Computed values

r²SCAN gives Nb2CoNiSi2 (R-3m, No. 166) (with the lattice vectors of W2CoNiSi2) a near-Fermi-level density of states (DOS, window half-width ≈ 0.2 eV) of 0.729 states/eV per atom.